{"formula": "AgGa3Al", "sg": "P6_3mc", "case": "(10-10) slab, d_slab = 10.2 Å", "xc": "DFT-HSE06", "electron work function [eV]": 4.13}
{"formula": "Ti2Mo2N3", "sg": "I4/mmm", "case": "(100) slab, d_slab = 6.3 Å", "xc": "vdW-DF3-opt1", "electron work function [eV]": 3.68}
{"formula": "Ti3N", "sg": "R-3c", "case": "(10-10) slab, d_slab = 5.9 Å", "xc": "DFT-r2SCAN", "electron work function [eV]": 3.22}
{"formula": "W4Ni3", "sg": "Cm", "case": "(010) slab, d_slab = 6.6 Å", "xc": "DFT-PBEsol", "remark": "doubtful: the cell's symmetry or starting geometry may have kept it from a lower structure", "electron work function [eV]": 4.42}
{"formula": "Ta4Ru5Zn", "sg": "P4/mmm", "case": "(110) slab, d_slab = 4.5 Å", "xc": "r2SCAN+SOC", "electron work function [eV]": 4.58}
{"formula": "ZrGe3", "sg": "Cmcm", "case": "(001) surface, 11.5 Å film", "xc": "r2SCAN+SOC", "electron work function [eV]": 4.40}
{"formula": "Fe2Sb3", "sg": "R-3c", "case": "(10-11) slab, d_slab = 7.8 Å", "xc": "DFT-HSE06", "remark": "doubtful", "electron work function [eV]": 4.49}
{"formula": "Sc4AsTe4", "sg": "C2/m", "case": "(010) slab, d_slab = 4.0 Å", "xc": "r2SCAN+SOC", "electron work function [eV]": 4.13}